[r²SCAN] NdPt2Ge2 (space group #139): V/N = 19.1 Å^3/atom
[r²SCAN+rVV10] KAlSnS4 (space group #82): V/N = 27.4 Å^3/atom
[r²SCAN] La3InGa2 (space group #123): V/N = 28.2 Å^3/atom
[r²SCAN] ordered Mg2PtGa0.5Al0.5 (space group #187): V/N = 17.7 Å^3/atom
[r²SCAN] β-K3AlF6: V/N = 15.1 Å^3/atom
[r²SCAN+U] Pu2TiF8 (space group #12): V/N = 15.2 Å^3/atom
[r²SCAN] MnPd5As (space group #123): V/N = 15.6 Å^3/atom
[r²SCAN] Ra(XeF2)5(AsF6)2 (space group #69): V/N = 19.0 Å^3/atom